Calculated properties

Task: estimate the scalar-relativistic PBE0 result for an isolated pair of neutral Ge and Sb atoms (lowest electronic state found, classical scattering by the repulsive part of the potential, by centre-of-mass energy) (remark: not checked against measurements).
Answer: momentum-transfer cross section (at 100 eV) 4.60 Å², momentum-transfer cross section (at 300 eV) 2.95 Å², momentum-transfer cross section (at 1000 eV) 1.66 Å² and momentum-transfer cross section (at 3000 eV) 0.866 Å²